DFT results

## HfVO3 in R3c, double counting: following, bands: r2scan, kelvin: 600
r2SCAN+DMFT at 600 K, paramagnetic results
paramagnetic DFT+DMFT gap: 2.8 eV
largest long-time local moment (z component, paramagnetic DMFT): 2.88 Bohr magnetons
largest instantaneous local magnetic moment along one axis from DMFT: 2.97 Bohr magnetons